Simulation summary

Calculations on Li3BaNb4O12 (Im-3) with DFT (LDA) yield a near-Fermi-level density of states (DOS, window half-width ≈ 0.4 eV) of 0.139 states/eV per atom.
Calculations on the (110) surface of Mg2Cr2O7 (C2/m) (14.8 Å film) with DFT-HSE06 yield a max. atomic spin moment m_s of 1.896 μB.
With DFT-r2SCAN, we obtain for a neutral Si vacancy (site 1 of 3) in Ge4Si3 (I-4m2) (70-atom cell) a calculated energy of the lowest unoccupied state relative to the highest occupied state of 0.000 eV.
With DFT-r2SCAN, we obtain for an intermetallic Sc2Pd2Sn(100) slab (P4/mbm) (15.0 Å thick) an E_surf of 1.44 J/m².
Calculations on a nitrogen dopant on a sulfur site (site 5 of 5) in Cd4Zn2S5Te (P1) (substitution level 1/10) with DFT-r2SCAN yield a lattice constant a of 3.917 angstrom, a lattice constant b of 6.770 angstrom, a unit cell dimension c of 10.85 angstrom, an average distance from the impurity site to the 4 nearest atoms of 2.069 angstrom and a change in cell volume per atom of -4.521 %.
Calculations on a neutral Ga vacancy (3-fold site) in MoGa3 (P42/mnm) (32-atom cell, Ga-rich) with DFT-HSE06 (remark: doubtful: it includes the strain energy of another functional's geometry) yield an E_f of 2.99 eV.
With DFT-PBEsol, we obtain for a calcium dopant on a tantalum site (12-fold site) in tantalum boride (Ta3B2) (P4/mbm) (substitution level 1/18) a ΔE_sub of 4.29 eV.
Calculations on ZrSc7Si (Fmm2) with DFT-r2SCAN yield a mean interatomic distance between zirconium and its 12 nearest neighbouring atoms of 3.133 angstrom.